Computed values

Calculations on orthorhombic ZrTaSi2 (Pmc21) with DFT (PBEsol) yield a density of states within about 0.4 eV of the Fermi energy of 0.433 states/eV per atom.

With DFT-LDA, we obtain for In3B5N8 (Pmm2) (at 1 GPa) a density of states within about 0.4 eV of the Fermi energy of 0.225 states/eV per atom.

With DFT (PBEsol), we obtain for HfNbVIrO8 (Pmmm) a density of states within about 0.4 eV of the Fermi energy of 0.451 states/eV per atom, a spin polarization near the Fermi level of 48.53 % and a largest on-site spin moment of 0.991 μB.

Calculations on Fe3Se4 (C2/m) (no spin) with r2SCAN meta-GGA yield a density of states within about 0.4 eV of the Fermi energy of 0.760 states/eV per atom.

With r2SCAN+D3(BJ), we obtain for NbMo3S8 (Pmm2) (remark: doubtful) a density of states within about 0.4 eV of the Fermi energy of 0.224 states/eV per atom.

Calculations on rhombohedral MgCu2Zn3O6 (R3) with DFT (PBE) yield a density of states within about 0.4 eV of the Fermi energy of 0.447 states/eV per atom, a spin polarization near the Fermi level of -61.82 % and a largest on-site spin moment of 0.594 μB.

With r2SCAN meta-GGA, we obtain for hexagonal Ni7Al2Pb2 (P-6m2) (keeping the Ni7Al2Ge2 lattice) a density of states within about 0.4 eV of the Fermi energy of 0.467 states/eV per atom.

With DFT-LDA, we obtain for TaVN2 (P3m1) (-3% uniaxial strain along [0001], other dimensions held) a density of states within about 0.4 eV of the Fermi energy of 0.542 states/eV per atom.